Q: What does r²SCAN give for an In atom (bonded to 6 O; 3.83 Å from the defect) (the lower in shift of 2 such) at an O vacancy holding one H (charge +1; as H on metal; the missing O was bonded to 2 In and 1 Zn; nearest metals In at 2.0 Å, In at 2.1 Å, Zn at 2.2 Å, Zn at 3.1 Å and Ga at 3.2 Å) in low-density a-InGaZnO$_{4}$ (ρ = 5.24 g/cm³) (remark: not checked against measurements; a learned potential made the glass; without the cell's charged background, about 0.2 eV higher per unit of positive charge; with the core hole its sign may differ)?
A: The In 1s XPS binding energy shift (initial-state approximation) referenced to the mean of all In sites in the defect-free film is -0.06 eV and the initial-state indium 1s core-electron binding energy minus that of the same atom without the defect is 0.01 eV.

Q: What does r²SCAN give for an In atom (bonded to 6 O; 2.92 Å from the defect) at an O vacancy holding one H (charge -1; as H on metal; the missing O was bonded to 3 In and 1 Zn; nearest metals Ga at 1.7 Å, In at 1.7 Å, In at 2.5 Å, In at 2.9 Å and Zn at 3.2 Å) in amorphous In-Ga-Zn oxide (In:Ga:Zn = 4:1:1) (remark: not checked against measurements; a learned potential made the glass; metals trap two of the electrons, and in HSE06 such forms are almost never as stable as charge +1; without the cell's charged background, about 0.2 eV higher per unit of positive charge; with the core hole its sign may differ)?
A: The In 1s XPS binding energy shift (initial-state approximation) referenced to the mean of all In sites in the defect-free film is -0.02 eV and the initial-state indium 1s core-electron binding energy minus that of the same atom without the defect is -0.14 eV.

Q: What does r²SCAN give for an In atom (bonded to 5 O; 3.43 Å from the defect) at an O vacancy holding two H (charge 0; as two H on metals; the missing O was bonded to 2 In, 1 Ga and 1 Zn; nearest metals Zn at 1.9 Å, In at 2.2 Å, Ga at 2.3 Å, In at 2.6 Å and Zn at 3.1 Å) in a-In–Ga–Zn–O with cation ratio In:Ga:Zn = 2:1:2 (remark: not checked against measurements; a learned potential made the glass; includes a lasting rearrangement of the glass; with the core hole its sign may differ)?
A: The In 1s XPS binding energy shift (initial-state approximation) referenced to the mean of all In sites in the defect-free film is 0.27 eV and the initial-state indium 1s core-electron binding energy minus that of the same atom without the defect is 0.28 eV.

Task: estimate the r²SCAN result for an In atom (bonded to 5 O; 3.47 Å from the defect) at an O vacancy (charge 0; the missing O was bonded to 3 Ga; nearest metals Ga at 1.5 Å, Ga at 1.7 Å, Ga at 2.5 Å, In at 3.0 Å and Ga at 3.3 Å) in amorphous ternary oxide containing indium and gallium in a mole ratio of 1 to 1 (remark: not checked against measurements; a learned potential made the glass; with the core hole its sign may differ).
Answer: In 1s XPS binding energy shift (initial-state approximation) referenced to the mean of all In sites in the defect-free film 0.07 eV and initial-state indium 1s core-electron binding energy minus that of the same atom without the defect -0.02 eV

Q: What does r²SCAN give for an In atom (bonded to 6 O; 3.53 Å from the defect) at an O vacancy holding one H (charge -1; as H on metal; the missing O was bonded to 2 In and 1 Ga; nearest metals In at 1.4 Å, In at 1.9 Å, Ga at 2.2 Å, In at 3.4 Å and In at 3.4 Å) in amorphous ternary oxide containing indium and gallium in a mole ratio of 2 to 1 (remark: not checked against measurements; a learned potential made the glass; metals trap two of the electrons, and in HSE06 such forms are almost never as stable as charge +1; without the cell's charged background, about 0.2 eV higher per unit of positive charge; with the core hole its sign may differ)?
A: The In 1s XPS binding energy shift (initial-state approximation) referenced to the mean of all In sites in the defect-free film is -0.28 eV and the initial-state indium 1s core-electron binding energy minus that of the same atom without the defect is 0.05 eV.

Q: What does r²SCAN give for an In atom (with a share of the trapped electrons; neighbours O at 2.23, 2.36 and 2.37 Å; nearest metal Ga at 3.01 Å; 3.85 Å from the defect) at interstitial H (charge -1; as a hydroxyl; nearest metals Ga at 2.4 Å, Ga at 2.5 Å, Ga at 2.5 Å, Ga at 2.7 Å and In at 3.3 Å) in amorphous In-Ga-Zn oxide (In:Ga:Zn = 1:3:2) (remark: not checked against measurements; a learned potential made the glass; it may ionize in a larger cell; metals trap two of the electrons, and in HSE06 such forms are almost never as stable as charge +1; without the cell's charged background, about 0.2 eV higher per unit of positive charge; with the core hole its sign may differ)?
A: The In 1s XPS binding energy shift (initial-state approximation) referenced to the mean of all In sites in the defect-free film is -0.03 eV and the initial-state indium 1s core-electron binding energy minus that of the same atom without the defect is -0.66 eV.

Q: What does r²SCAN give for an In atom (bonded to 5 O and 1 H; to 6 O without the defect; 2.14 Å from the defect) at an O vacancy holding two H (charge 0; as two H on metals; the missing O was bonded to 3 In and 1 Zn; nearest metals In at 2.0 Å, In at 2.2 Å, In at 2.3 Å, Zn at 3.1 Å and Ga at 3.6 Å) in a-In–Ga–Zn–O with cation ratio In:Ga:Zn = 2:1:1 (remark: not checked against measurements; a learned potential made the glass; with the core hole its sign may differ)?
A: The In 1s XPS binding energy shift (initial-state approximation) referenced to the mean of all In sites in the defect-free film is 0.54 eV and the initial-state indium 1s core-electron binding energy minus that of the same atom without the defect is 0.39 eV.

Q: What does r²SCAN give for an In atom (bonded to 5 O; 3.96 Å from the defect) at an O vacancy (charge +2; the missing O was bonded to 1 In and 3 Zn; nearest metals In at 2.3 Å, Zn at 2.4 Å, Zn at 2.5 Å, Zn at 2.7 Å and Zn at 3.3 Å) in amorphous In-Zn oxide (In:Zn = 1:2) (remark: not checked against measurements; a learned potential made the glass; without the cell's charged background, about 0.2 eV higher per unit of positive charge; with the core hole its sign may differ)?
A: The In 1s XPS binding energy shift (initial-state approximation) referenced to the mean of all In sites in the defect-free film is 0.45 eV and the initial-state indium 1s core-electron binding energy minus that of the same atom without the defect is 0.06 eV.